Calculated properties

Ni(EtCp)2 adsorbed on Al-terminated Ni2Al3(10-11) was studied in optB88-vdW//rev-vdW-DF2 (remark: the same calculation in rev-vdW-DF2 missed its lab check on binding energies), where its harmonic Gibbs free energy of adsorption at 10 Pa and 200 °C equals -0.61 eV, its harmonic Gibbs free energy of adsorption at 10 Pa and 300 °C equals -0.28 eV and its harmonic Gibbs free energy of adsorption at 10 Pa and 400 °C equals 0.04 eV. Within RPBE//rev-vdW-DF2, the reaction Rh(acac)(cod)(g) → Rh(s) + Hacac(g) + 4 C2H2(g) + 3/2 H2(g) (Hacac: acetylacetone (enol), acac: acetylacetonate, cod: 1,5-cyclooctadiene) (remark: this method missed its lab check, putting depositions too far uphill) is found to have a ΔEel for the reaction of 8.59 eV, a ΔG at 200 °C with each gas at 1 bar of 3.44 eV, a ΔG at 300 °C with each gas at 1 bar of 2.52 eV and a ΔG at 400 °C with each gas at 1 bar of 1.60 eV. Within HSE06 ΔSCF on r²SCAN+rVV10 geometries, an O atom (in HO3; bonded to O, and to Ge of the surface) of reacted O3 (turned into HO3 (with H from the slab, on Ge)) on H–Ge(100)(2×1) with one Ge–H bond per dimer atom (θ = 0.78 nm⁻²) (remark: other products may be lower; less sure, as electrons probably drifted into a level that the hole pulls down) is found to have a BE(O 1s) relative to E_vac of the surface prior to adsorption (single-line experimental calibration) of 536.56 eV. Cleavage fracture on a (0001) plane decorated with Cu_Ru substitutional defects in Ru [No. 194] (copper sheet concentration 7.9/nm², equivalent to 1 in every 2 primitive planar cells, neutral supercell, split at an interlayer distance of 2.13 Å) was studied in RPBE on rescaled r²SCAN geometries (remark: not checked against measurements; may be of another magnetic state), where its W_sep(with Cu) − W_sep(pure) per Cu atom for rigid cleavage equals -0.85 eV, its peak cohesive stress in unrelaxed cleavage, approximated by the stress at r2SCAN's peak-stress opening equals 28.2 GPa and its peak traction change Δσ_max/σ_max,0 relative to the pure crystal (estimated at the r²SCAN peak opening) equals -19.2 %. a near-interface Ga dangling bond backed by three N, SiO2 on the polar faces of Al0.25Ga0.75N (0.6 Å into the Al0.25Ga0.75N from interface 1, the metal face, (0001), of Al0.25Ga0.75N against SiO2, total charge 0, reaction: among the atoms of Ga-H + HF, a step that breaks Ga-H and O-H and forms Al-F, Ga-O, Ga-O and H-H) was studied in r²SCAN+rVV10 (remark: one path at one site in one model; a more direct path may be much lower; may include a change elsewhere in the stack; more than one step, with one saddle converged; not checked against measurements), where its ΔETS relative to a lone neutral passivated DB and HF gas equals -0.59 eV. Within HSE, N on O's site near the interface of amorphous Al2O3 on amorphous InGaZnO4 (2.6 Å into the amorphous Al2O3 from interface 2, at a site bonded to 2 Al) (remark: one site in one model; one charge is only metastable; this method missed its lab check) is found to have a thermodynamic charge-state transition energy (0/-1) measured from the valence band top of amorphous InGaZnO4 of 2.67 eV, a separation between the amorphous InGaZnO4 conduction-band edge and the 0/-1 trap level, EC − Et of -0.04 eV, a thermodynamic charge-state transition energy (0/-1) measured from the valence band top of amorphous Al2O3 of 2.44 eV and a separation between the amorphous Al2O3 conduction-band edge and the 0/-1 trap level, EC − Et of 2.99 eV. iron substituting for indium together with added hydrogen near the amorphous HfO2/amorphous In2O3 interface (3.0 Å into the a-In2O3 from interface 1) was studied in HISS (remark: one site in one model; a metastable level in HSE06; not checked against measurements), where its thermodynamic charge-state transition energy (+2/+1) measured from the valence band top of amorphous In2O3 equals 1.29 eV. A free-standing 3.1 nm thick (111) film of TiSi2 [Fddd] (with a the shortest axis and c the longest, 50 atomic layers, both faces Si-terminated and cut 0.28 Å above the next Si layer, 300 K, current along [10-1]) was studied in PBEsol on rescaled r²SCAN geometries (remark: not checked against measurements; partly reconstructed from the ideal cut), where its ballistic electrical conductance per unit width with a rigid -0.2 eV shift of the Fermi level equals 19.5 G₀/nm, its ballistic electrical conductance per unit width with a rigid -0.1 eV shift of the Fermi level equals 19.0 G₀/nm, its ballistic electrical conductance per unit width with a rigid +0.1 eV shift of the Fermi level equals 15.5 G₀/nm and its ballistic electrical conductance per unit width with a rigid +0.2 eV shift of the Fermi level equals 14.0 G₀/nm. Within transition-state theory with Eckart tunneling on PW6B95-D3(BJ)//ωB97X-D3(BJ), the gas-phase formation of BBr2OOH and HBr from BBr3 and H2O2 by protonolysis (remark: the same calculation in ωB97M-V missed its lab check on rates) is found to have a log10(k∞/cm³ molecule⁻¹ s⁻¹) at 100 °C of -19.5, a log10(k∞/cm³ molecule⁻¹ s⁻¹) at 200 °C of -18.4, a log10(k∞/cm³ molecule⁻¹ s⁻¹) at 300 °C of -17.6 and a log10(k∞/cm³ molecule⁻¹ s⁻¹) at 400 °C of -17.0. the reaction Co(CH2CHCH2)* → Co* + CH2CHCH2* on CoSi2(110) was studied in non-spin-polarized r²SCAN+rVV10//rev-vdW-DF2 in VASP (remark: the same calculation in rev-vdW-DF2 missed its lab check; these minima needn't be the lowest), where its Ea,fwd (from the adjacent pre-TS minimum) equals 0.472 eV and its reverse barrier from the local minimum just after the transition state equals 0.886 eV. Within PW6B95-D3(BJ)//ωB97X-D3(BJ), the reactant complex of the gas-phase protolysis Rh(NH2)3F3 + NH3 → Rh(NH2)4F2 + HF (doublet) (remark: not checked against measurements; spin-contaminated) is found to have a relative enthalpy at 298 K (vs. separated reactants) of -47.9 kJ mol⁻¹. Ce on Zr's site in monoclinic ZrO2 [P21/c] was studied in r²SCAN with HSE06 band edges (remark: a further charge may be stable; not checked against measurements), where its q_max (stable charge states) equals 0.00 e. BF3 adsorbed on GaN(0001) with OH on 3/4 of the top Ga atoms and H2O on the remaining 1/4 (coverage 0.95 × 10¹⁴ cm⁻², molecular state) was studied in r²SCAN+rVV10 (remark: the slab has an unscreened polarization field; the surface is metastable, as it has a lower form), where its Q_Bader(adsorbate), net equals -0.07 e and its adsorbate-induced shift of the vacuum level equals 0.79 eV. Within rev-vdW-DF2, the reaction Pt(MeCp)(CH3)3* + H* → Pt(MeCp)(CH3)2* + CH4* on Pt(111) is found to have a length of the breaking Pt-C bond in the transition state of 2.38 Å, a C-H bond length in the transition state (forming bond) of 1.54 Å, a transition-state imaginary-mode wavenumber with immobile slab atoms, sign dropped of 743 cm^-1, a net atomic Bader charges summed over the adsorbate in the transition state of 0.39 e and an E_ZPE(TS) − E_ZPE(IS) of -0.06 eV. Within HSE06 ΔSCF on r²SCAN+rVV10 geometries, a surface Ga atom (bonded to 3 As, and to Cl of the adsorbate; 0.2 Å below the adsorbate-free surface's top heavy atom) beside reacted SiHCl3 (split into Cl2HSi (on As) and Cl (on Ga)) on clean GaAs(110) surface (θ = 0.74 nm⁻²) (remark: its lab check passed, but had no case like this; its calibration, in a metal, may not carry over; other products may be lower) is found to have a BE(Ga 2p3/2) relative to E_vac of the surface prior to adsorption (single-line experimental calibration) of 1122.01 eV. aqueous [Zr(C2O4)(OH)(H2O)4]⁺ (pentagonal bipyramidal, singlet, ligand bound by 2 carboxyl O; ligand, in any protonation state: oxalate) was studied in ωB97M-V/SMD//B3LYP-D4 with no outer waters, where its Wiberg index of the zirconium–carboxyl oxygen bond equals 0.52, its WBI of the Zr–O(hydroxide) bond equals 1.11, its minimum zirconium–water Wiberg bond index equals 0.33 and its maximum zirconium–water bond order (Wiberg) equals 0.37. Within HISS, a Tc substitutional in diamond cubic Si [No. 227] (spin state with total moment 2 μB for defect charge +1 and 1 μB for defect charge 0) (remark: such values missed their lab check) is found to have a lattice relaxation energy in charge state +1, starting from the relaxed structure of charge state 0 of 0.09 eV, a Huang–Rhys factor in charge state +1, starting from the geometry of charge state 0 of 2.4, an effective vibrational energy ħΩ of the charge +1 state along the +1/0 configuration coordinate of 36 meV, a lattice relaxation energy in charge state 0, starting from the relaxed structure of charge state +1 of 0.09 eV, a Huang–Rhys factor in charge state 0, starting from the geometry of charge state +1 of 2.4 and an effective vibrational energy ħΩ of the charge 0 state along the +1/0 configuration coordinate of 39 meV. an O vacancy near the interface of amorphous Al2O3 on one-layer MoS2 (3-coordinated site (all Al) in amorphous Al2O3, 5.3 Å away from interface 2) was studied in HSE06+D3(BJ) (remark: one site in one model), where its total spin magnetisation in charge state +2 equals 0.00 μB and its shortest Al···Al separation across the vacancy, charge state +2 equals 3.15 Å. Within r²SCAN+rVV10//rev-vdW-DF2, NO adsorbed on Mo(110) precovered with 1.1 PhMe per nm² (slab area 1.75 × 10⁻¹⁴ cm² per cell) (remark: the same calculation in rev-vdW-DF2 missed its lab check on clean surfaces; the clean surface's cell may differ in width) is found to have a ΔE_ads relative to the clean surface (positive = weaker adsorption) of -0.05 eV. Li/Si co-doped rocksalt AlN with 4.17% Li and 8.33% Si on the cation sites (fully relaxed, single Al42Si4Li2N48 SQS) was studied in LDA (remark: not checked against measurements), where its lattice constant a equals 4.003 Å. A metal with a share of the trapped electrons at interstitial H (charge -1; with two electrons trapped on metals) in amorphous In-Ga mixed oxide with a molar In-to-Ga ratio of 1:5 was studied in r²SCAN ΔSCF (remark: not checked against measurements; a learned potential made the glass; some sites may ionize in a larger cell; most sites include a lasting rearrangement of the glass; most sites are probably less stable than at charge +1), where its In 3d binding energy shift scatter (1σ, 23 sites where the selected atom is In) equals 0.19 eV. Vacancy-assisted Ru migration in TiAl3 [No. 139] (initial configuration Ru on Al site plus V(Al), ground-state pair has Ru shifted to the Ti site) was studied in r²SCAN, where its q_Bader(Ru) at the transition state equals -2.38 e, its local magnetic moment on Ru in the transition state equals 0 μB, its transition-state relaxation volume equals -5.0 Å3, its minimum Ru-Al distance at the transition state equals 2.62 Å and its minimum Ru-Ti distance at the transition state equals 2.66 Å. Within ωB97M-V/SMD//B3LYP-D4, the aqueous reaction H2O + Si(OH)3(SiH(SiH3)2) → Si(OH)4 + SiH2(SiH3)2 (undissociated molecules at 1 mol/L in pure water, no explicit solvent) (remark: checked against only a few measurements) is found to have a ΔG_rxn at 25 °C of -120.3 kJ mol⁻¹ and a ΔE_elec of reaction of -100.6 kJ mol⁻¹. Within transition-state theory on r²SCAN+rVV10, the reaction N-H* + SiH2Cl2 → N-SiH2Cl* + HCl (first ligand exchange) on TiN(111) where the next N layer is entirely NH (slab model with a 0.93 nm² lateral cell) (remark: this method missed its lab check on barriers) is found to have a log k (base 10, s⁻¹) referenced to the adsorbed state, T = 300 °C of 7.2 and a log k (base 10, s⁻¹) referenced to the adsorbed state, T = 400 °C of 7.9. Within r²SCAN, a freestanding 1.28 nm (100) film of NiSi [No. 62] (20 atomic layers thick, terminated on each side by Si 0.87 Å above the next Ni plane before relaxation, ordered top-side H adsorption at 5.4×10¹⁴ atoms/cm²) is found to have a N(EF) per atom of the conductor of 0.258 states/(eV atom). gaseous NbS2 (name: niobium disulfide) was studied in G0W0@ωB97X-D3(BJ)//ωB97X-D3(BJ) (remark: not checked against measurements), where its negative of the energy of occupied level 1 relative to vacuum, counted from the highest, degenerate levels grouped equals 8.1 eV, its negative of the energy of occupied level 2 relative to vacuum, counted from the highest, degenerate levels grouped equals 8.8 eV, its negative of the energy of occupied level 3 relative to vacuum, counted from the highest, degenerate levels grouped equals 9.9 eV, its negative of the energy of occupied level 4 relative to vacuum, counted from the highest, degenerate levels grouped equals 10.1 eV, its negative of the energy of occupied level 5 relative to vacuum, counted from the highest, degenerate levels grouped equals 10.3 eV and its negative of the energy of occupied level 6 relative to vacuum, counted from the highest, degenerate levels grouped equals 10.8 eV. Within r²SCAN, a Ga atom (bonded to 5 O; 3.93 Å from the defect) at an O vacancy (charge +2; the missing O was bonded to 2 Ga and 1 Zn; nearest metals Ga at 2.0 Å, Ga at 2.1 Å, Zn at 2.5 Å, Ga at 3.6 Å and Zn at 3.7 Å) in amorphous Ga-Zn mixed oxide with a molar Ga-to-Zn ratio of 5:1 (remark: not checked against measurements; a learned potential made the glass; without the cell's charged background, about 0.2 eV higher per unit of positive charge; with the core hole its sign may differ) is found to have a Ga 1s binding energy shift in the initial-state approximation, relative to the Ga mean in the pristine film of 0.40 eV and an initial-state chemical shift of the Ga 1s XPS binding energy from the same atom's defect-free value of 0.37 eV. the breaking of the silicon–silicon bond in Si(OH)3-Si(SiH3)2GeH3 (a molecular model of SiGe) by the F⁻ ion in water (1 M etchant, 3 more waters treated explicitly, associative channel) was studied in PBE0-D3(BJ)/SMD//B3LYP-D4 (remark: this method missed its lab check), where its Gibbs free energy of the reactant complex relative to the separated reactants at 25 °C equals 8.6 kJ mol⁻¹, its ΔG‡(TS1) vs. separated reactants (Si–F formation, 25 °C) equals 43.9 kJ mol⁻¹, its Gibbs free energy of the first intermediate (adduct) relative to the separated reactants at 25 °C equals 28.3 kJ mol⁻¹, its ΔG(TS2, Si–Si cleavage) vs. separated reactants at 25 °C equals 31.7 kJ mol⁻¹, its G_rel of intermediate 2 after bond scission and attachment of a new group to the center (25 °C, reference: separated reactants) equals -8.4 kJ mol⁻¹ and its G(TS3, H transfer) − G(isolated reactants) at 25 °C equals 6.3 kJ mol⁻¹. a tetragonal P4mm KNbO3(001) slab between two Rh-terminated RhAl(001) contacts held at the same potential (16 cation planes thick, ending in NbO2 below and KO above, CsCl-type RhAl strained to fit the film, abrupt single-domain model, polarized toward the top interface, reached by spontaneous reversal from the opposite polarity) was studied in r²SCAN+rVV10 (remark: not checked against measurements), where its mean out-of-plane polar cation–anion off-centring in the bulk material equals 0.14 Å. An In atom (bonded to 5 O; 3.97 Å from the defect) at an O vacancy holding two H (charge +2; as one H on metal and a hydroxyl; the missing O was bonded to 2 In and 1 Ga; nearest metals Ga at 1.8 Å, In at 2.0 Å, In at 2.3 Å, In at 3.2 Å and In at 3.5 Å) in a-InGaZnO (In:Ga:Zn = 10:1:1) was studied in r²SCAN (remark: such values missed their lab check, which had only other elements; a learned potential made the glass; the sign means little, as η is near 1), where its ¹¹⁵In nuclear quadrupole coupling constant (C_Q) equals 256 MHz and its EFG asymmetry parameter η equals 0.93. Al diffusion along the coincidence interface of Ru(0001) with O-terminated α-quartz SiO2(0001) (periodic interface cell with 13:4 surface cells, 13.9° between the lattices, SiO2 strain -0.9% × -0.9%) was studied in r²SCAN (remark: this method missed its lab check; an idealized interface; may depend on the cell's width), where its diffusion barrier of the Al interstitial or interstitialcy along [2-1-10] equals 2.11 eV and its diffusion barrier of the Al interstitial or interstitialcy along [01-10] equals 2.11 eV. Within rev-vdW-DF2, the band of the O-H stretch of weakly hydrogen-bonded OH bonded to Si (the lower in wavenumber of 2 such; one mode per cell) at the reacting site before the step O-H* + SiH3(NiPr2) → O-SiH3* + HNiPr2 on low-cristobalite SiO2(101) (single-silanol coverage: 4.9 nm⁻²) (computational cell 1.6 nm² in area) is found to have a ⟨d⟩ of the stretching bonds of 0.981 Å.